CCSD(T) embedded in RPA+ gives H migration by the interstitial mechanism in MoS2 (bulk 2H, charge -1) (remark: The program warned of gap_may_close; this method missed its lab check) a migration barrier (within the (0 0 1) plane) of 0.36 eV.
RPA+ on r2SCAN's orbitals gives Ca_i migration in bixbyite indium oxide (+2 charge state) (remark: this method missed its lab check) a migration barrier (in all three dimensions) of 1.48 eV.
r²SCAN gives Br_i migration in monoclinic hafnium oxide (+1 charge state) (remark: this method missed its lab check) a migration barrier (within the (1 0 0) plane) of 1.71 eV.
HSE06 gives Hf_i migration in 3C-silicon carbide in F-43m (+4 charge state) a migration barrier (in all three dimensions) of 2.63 eV.
HSE06 gives Y vacancy hopping in bixbyite yttrium oxide (-3 charge state) (remark: not checked against measurements) a migration barrier (one hop, over the second shortest distance, 3.53 Å) of 2.83 eV.
HSE06 gives Cu_i migration in zinc-blende boron nitride in F-43m (+1 charge state) a migration barrier (in all three dimensions) of 0.45 eV.
r²SCAN gives Br_i migration in zinc oxide (+1 charge state) (remark: In r2SCAN a form with the displaced host atom further from the guest, or the host further rearranged, lies up to 0.2 eV below the lowest compact form) a migration barrier (within the (0 0 1) plane) of 0.54 eV and a upper bound on the migration barrier (in all three dimensions) of 0.61 eV.
RPA+ on HSE06's orbitals predicts that H_i migration in ordered ferroelectric HZO (+1 charge state) (remark: this method missed its lab check) has a migration barrier (within the (0 1 0) plane) of 0.88 eV.
HSE06 predicts that Pt_i migration in rutile germanium dioxide in P4_2/mnm (+2 charge state) has a migration barrier (along [0 0 1]) of 1.49 eV.
r²SCAN gives V migration by the interstitial mechanism in Ge in Fd-3m (diamond-cubic, charge +2, unpaired electrons: 3) a migration barrier (in all three dimensions) of 1.01 eV.
HSE06 on a learned potential's paths gives Sc vacancy hopping in Sc4C3 in I-43d (ion charge: 3, path: the easiest) a migration barrier of 0.89 eV.
HSE06 gives N_i migration in zinc selenide (neutral, unpaired electrons: 1) (remark: this method missed its lab check) a migration barrier (in all three dimensions) of 1.37 eV.
r2SCAN+rVV10 on a learned potential's paths gives Ag migration by the vacancy mechanism in C4H12AgNSe5 in Cc (charge: 1, path: the easiest) a migration barrier of 0.33 eV.
r²SCAN gives V_W-mediated Al_W diffusion in tungsten a migration barrier (in all three dimensions) of 2.13 eV, a top of the highest hop in which the guest moves of 0.68 eV, an activation energy of diffusion of 5.55 eV, a vacancy formation energy of 3.67 eV and a solute-vacancy binding energy (positive if they attract) of 0.25 eV.
r²SCAN gives Li_i migration in bixbyite scandium oxide in Ia-3 (+1 charge state) a migration barrier (in all three dimensions) of 0.52 eV.
r2SCAN on a learned potential's paths gives O vacancy hopping in barium metaniobate in Pbam (ion charge: -2, path: the easiest) a migration barrier of 0.50 eV.
HSE06 predicts that Sn_i migration in gallium arsenide (+2 charge state) has a migration barrier (in all three dimensions) of 1.27 eV.
HSE06 predicts that Zr_i migration in aluminum nitride (+2 charge state) has a migration barrier (within the (0 0 1) plane) of 2.06 eV.
r²SCAN predicts that Ta_i migration in zircon-type hafnium silicate in I4_1/amd (+5 charge state) has a migration barrier (along [0 0 1]) of 1.15 eV and a upper bound on the migration barrier (in all three dimensions) of 1.98 eV.
r²SCAN gives In migration by the interstitial mechanism in SiGe in F-43m (ordered zinc-blende, charge +1) (remark: In r2SCAN the search met a form with two or more host atoms on other elements' sites, 1.3 eV under the path's top) a migration barrier (in all three dimensions) of 1.45 eV.
HSE06 predicts that Co_i migration in zinc-blende ZnS (+2 charge state, unpaired electrons: 3) (remark: this method missed its lab check) has a migration barrier (in all three dimensions) of 0.72 eV.
HSE06 predicts that Zr_i migration in gallium nitride (+2 charge state) has a migration barrier (within the (0 0 1) plane) of 1.72 eV.
r2SCAN on a learned potential's paths predicts that Y vacancy hopping in weberite-type Y3TaO7 in C222_1 (ion charge: 3, path: the easiest) has a migration barrier of 2.43 eV.
r²SCAN predicts that Sb_i migration in ordered zinc-blende InGaAs2 in P-4m2 (+1 charge state) (remark: The search reached its limit of time before it had tried every likely hop, so a lower path is likelier than usual) has a migration barrier (along [1 0 0]) of 0.95 eV, a upper bound on the migration barrier (within the (0 0 1) plane) of 1.17 eV and a upper bound on the migration barrier (in all three dimensions) of 1.47 eV.